Task: estimate the r2SCAN with the gap of HSE06, with independent particles result for Sr5W3O14 (strontium tungsten oxide) (No. 9).
Answer: n_max at 532 nm 2.14

Q: What does r2SCAN with the gap of G0W0@r2SCAN, with independent particles give for Zn3Al2Te6 (zinc aluminum telluride) (No. 5) (gap: G0W0, wavelength: 532, height: 106)?
A: The n_max at 532 nm is 2.92.

Q: What does r2SCAN with the gap of HSE06, with independent particles give for MgGa2SnN4 (magnesium gallium tin nitride) (No. 121)?
A: The n_max at 532 nm is 2.49.

Task: estimate the r2SCAN with the gap of HSE06, with independent particles result for MgCaLiSiN3 (No. 12).
Answer: n_max at 532 nm 2.13

Q: What does r2SCAN with the gap of HSE06, with independent particles give for Si2ON2 (Cmc21)?
A: The n_max at 532 nm is 1.81.

Q: What does r2SCAN with the gap of HSE06, with independent particles give for Ba3In2O6 (barium indium oxide) (No. 139)?
A: The n_max at 532 nm is 2.12.

Q: What does r2SCAN with the gap of HSE06, with independent particles give for Ga2AlN3 (Cmc21)?
A: The n_max at 532 nm is 2.22.

Q: What does r2SCAN with the gap of HSE06, with independent particles give for Sr2CaWO6 (strontium calcium tungsten oxide) (No. 14)?
A: The n_max at 532 nm is 2.06.